{"compound": "Co2Pt2Cu3", "space_group": "C2/m", "method": "HSE03", "net moment [μB per atom]": 0.68}
{"compound": "PbTaNbV2O11", "space_group": "R3m", "system": "under biaxial strain of -2% in the (0001) plane", "method": "DFT (PBEsol)", "energy relative to the unstrained cell [meV/atom]": 7.671, "mean in-plane stress, positive in tension [GPa]": -3.944}